Simulation summary

* tBuCOOH adsorbed on amorphous HfO2 with 6.7 OH per nm², coverage 0.84 per nm², reacted: split into C5H9O2 (on Hf) and H (on O), 1 O-H bond opened: r2SCAN+rVV10 (remark: not checked against measurements; one small patch, and a learned potential made the glass; other products may be lower) reaction energy for chemisorption from the gas, with reaction at the surface (negative = exothermic) -1.78 eV
* H₂S adsorbed on fluorinated bixbyite Y₂O₃(111) with 9.3 F per nm², coverage 0.52 per nm², reacted: split into SH (on Y) and H (on O), 1 S-H bond opened: ωB97M-V//r2SCAN+rVV10 (remark: not checked against measurements; one of several forms of this termination; other products may be lower) reaction energy for chemisorption from the gas, with reaction at the surface (negative = exothermic) -0.89 eV
* SiH(NMe2)3 adsorbed on Ir(111), with a quarter layer of O in fcc hollows (2×2), coverage 0.98 per nm², reacted: its Si on 1 O, 1 of its N on 1 Ir, rearranged, and in the adsorbate 1 Si-H bond opened and 1 N-H bond formed, and in the surface 3 Ir-O bonds opened and 1 Ir-O bond formed: r2SCAN+rVV10 (remark: not checked against measurements; other products may be lower) reaction energy for chemisorption from the gas, with reaction at the surface (negative = exothermic) -3.77 eV
* Zr(NMe2)4 adsorbed on Si(100)-(2×1), with one F on each dimer atom, coverage 0.85 per nm², reacted: split into ZrC4H12N2F2 (with F2 from the surface, unbound) and 2 × C2H6N (on Si), 2 Zr-N bonds opened: rev-vdW-DF2//r2SCAN+rVV10 (remark: not checked against measurements; other products may be lower) reaction energy for chemisorption from the gas, with reaction at the surface (negative = exothermic) -2.39 eV
* EtSH adsorbed on dried amorphous SiO2, with strained, exposed Si and 1.4 free OH per nm², coverage 0.69 per nm², reacted: split into C2H5S (on Si) and H (on O), 1 S-H bond opened: HSE06-D3//r2SCAN+rVV10 (remark: the same calculation in r2SCAN+rVV10 missed its lab check; one small patch, and a learned potential made the glass; the surface is metastable, as it has a lower form; other products may be lower) reaction energy for chemisorption from the gas, with reaction at the surface (negative = exothermic) -1.32 eV
* AlMe3 adsorbed on the bare (101̄0) surface of AlN, coverage 1.08 per nm², reacted: split into AlC2H6 (on Al and N) and CH3 (on Al), 1 Al-C bond opened: RPBE-D3//r2SCAN+rVV10 (remark: not checked against measurements; counts from the monomer, though the vapour can be largely dimers; other products may be lower) reaction energy for chemisorption from the gas, with reaction at the surface (negative = exothermic) -3.20 eV
* Ni(CO)4 adsorbed on bare NiAl(110), coverage 1.08 per nm², reacted: split into NiC3O3 (on Al and Ni) and CO (on Ni), 1 Ni-C bond opened: rev-vdW-DF2 (remark: the same calculation in r2SCAN+rVV10 missed its lab check; other products may be lower) reaction energy for chemisorption from the gas, with reaction at the surface (negative = exothermic) -2.15 eV
* CF3COOH adsorbed on Co(0001), with a full layer of H in fcc hollows, coverage 1.19 per nm², reacted: C2H2O2F3 (with H from the surface, on Co): vdW-DF2 (remark: not checked against measurements; other products may be lower) reaction energy for chemisorption from the gas, with reaction at the surface (negative = exothermic) -0.33 eV
* Hf(NMe2)4 adsorbed on Si0.5Ge0.5(100), with OH on each dimer's Si and H on its Ge, on alternate sides of the row, coverage 0.82 per nm², reacted: HfC8H25N4 (with H from the surface, on O): RPBE-D3//r2SCAN+rVV10 (remark: not checked against measurements; one random arrangement of the alloy; other products may be lower) reaction energy for chemisorption from the gas, with reaction at the surface (negative = exothermic) -2.29 eV
* CF3COOH adsorbed on β-Si3N4(0001) with 6.0 NH2 and 6.0 NH per nm², coverage 0.67 per nm², reacted: split into C2O2F3 (unbound) and H (on N), 1 O-H bond opened: RPBE-D3//r2SCAN+rVV10 (remark: not checked against measurements) reaction energy for chemisorption from the gas, with reaction at the surface (negative = exothermic) -1.13 eV
* MeSH adsorbed on bare β-Mo2N(001), coverage 0.69 per nm², reacted: split into CH3S (on Mo) and H (on Mo), 1 S-H bond opened: r2SCAN+rVV10 (remark: this method missed its lab check; the surface is metastable, as it has a lower form; other products may be lower) reaction energy for chemisorption from the gas, with reaction at the surface (negative = exothermic) -2.84 eV
* HCl adsorbed on bare W-terminated WC(0001), coverage 1.14 per nm², reacted: split into Cl (on W) and H (on W), 1 Cl-H bond opened: r2SCAN+rVV10 (remark: this method missed its lab check; other products may be lower) reaction energy for chemisorption from the gas, with reaction at the surface (negative = exothermic) -3.50 eV
* HF adsorbed on amorphous Al2O3 with 7.2 F per nm², coverage 0.90 per nm², reacted: split into F (on Al) and H (on O), 1 F-H bond opened: RPBE-D3//r2SCAN+rVV10 (remark: not checked against measurements; one small patch, and a learned potential made the glass; the surface is metastable, as it has a lower form; other products may be lower) reaction energy for chemisorption from the gas, with reaction at the surface (negative = exothermic) -1.34 eV
* Mo(110) with adsorbed H₂ and no other surface species or termination layer, coverage 0.89 per nm², reacted: split into 2 × H (on Mo), 1 H-H bond opened: r2SCAN+rVV10 (remark: this method missed its lab check; other products may be lower) reaction energy for chemisorption from the gas, with reaction at the surface (negative = exothermic) -1.42 eV
* Si₂Cl₆ adsorbed on the clean m-ZrO₂(1̄11) surface, coverage 0.75 per nm², reacted: split into Si2Cl4 (on O and Zr) and 2 × Cl (on Zr), 2 Si-Cl bonds opened: r2SCAN+rVV10 (remark: not checked against measurements; other products may be lower) reaction energy for chemisorption from the gas, with reaction at the surface (negative = exothermic) -4.25 eV
* F₂ precursor or reactant on an unpassivated β-Ga₂O₃(010) surface, coverage 0.73 per nm², reacted: split into 2 × F (on Ga), 1 F-F bond opened: RPBE-D3//r2SCAN+rVV10 (remark: not checked against measurements; the program warned about an electronic state; the gap nearly closes, so it's sensitive to the cell and method; the surface is metastable, as it has a lower form) reaction energy for chemisorption from the gas, with reaction at the surface (negative = exothermic) -5.35 eV
* Ru(0001) with adsorbed HBr and no other surface species or termination layer, coverage 0.99 per nm², reacted: split into Br (on Ru) and H (on Ru), 1 Br-H bond opened: vdW-DF2 (remark: the same calculation in r2SCAN+rVV10 missed its lab check; other products may be lower) reaction energy for chemisorption from the gas, with reaction at the surface (negative = exothermic) -2.04 eV
* SiCl₄ adsorbed on GaN(0001) with 3/4 ML F (three F per four top Ga atoms), coverage 0.95 per nm², reacted: split into SiCl3 (on F) and Cl (on Ga), 1 Si-Cl bond opened: ωB97M-V//r2SCAN+rVV10 (remark: not checked against measurements; the slab has an unscreened polarization field; other products may be lower) reaction energy for chemisorption from the gas, with reaction at the surface (negative = exothermic) -1.85 eV
* HBr/O-terminated TiN(111), O filling the next N layer, one in three O bearing H, coverage 1.08 per nm², reacted: split into Br (unbound) and H (on O), 1 Br-H bond opened: rev-vdW-DF2 (remark: not checked against measurements; an idealized termination; other products may be lower) reaction energy for chemisorption from the gas, with reaction at the surface (negative = exothermic) -0.64 eV
* SiH(NMe2)3 adsorbed on bare Ni(111), coverage 1.20 per nm², reacted: split into SiC6H18N3 (on Ni) and H (on Ni), 1 Si-H bond opened: r2SCAN+rVV10 (remark: this method missed its lab check; other products may be lower) reaction energy for chemisorption from the gas, with reaction at the surface (negative = exothermic) -2.77 eV
* GaCl3 adsorbed on bare Rh(111), coverage 1.01 per nm², reacted: split into GaCl (on Rh) and 2 × Cl (on Rh), 2 Ga-Cl bonds opened: rev-vdW-DF2 (remark: the same calculation in r2SCAN+rVV10 missed its lab check; counts from the monomer, though the vapour can be largely dimers; other products may be lower) reaction energy for chemisorption from the gas, with reaction at the surface (negative = exothermic) -3.39 eV
* AlMe2(OiPr) adsorbed on bare CoSi2(111), ending in a Si-Co-Si trilayer, coverage 0.91 per nm², reacted: split into AlC4H10O (on Co and Si) and CH3 (on Si), 1 Al-C bond opened: r2SCAN+rVV10 (remark: not checked against measurements; counts from the monomer, though the vapour can be largely dimers; other products may be lower) reaction energy for chemisorption from the gas, with reaction at the surface (negative = exothermic) -3.21 eV
* HI adsorbed on bare RuAl(110), coverage 1.00 per nm², reacted: split into I (on Ru) and H (on Ru), 1 I-H bond opened: rev-vdW-DF2 (remark: the same calculation in r2SCAN+rVV10 missed its lab check; other products may be lower) reaction energy for chemisorption from the gas, with reaction at the surface (negative = exothermic) -2.85 eV
* CF adsorbate on a clean TiSi₂(001) substrate (C54 phase), coverage 0.64 per nm², reacted: split into C (on Si and Ti) and F (on Ti), 1 C-F bond opened: rev-vdW-DF2 (remark: not checked against measurements; the thin slab distorts; the surface is metastable, as it has a lower form; other products may be lower) reaction energy for chemisorption from the gas, with reaction at the surface (negative = exothermic) -7.55 eV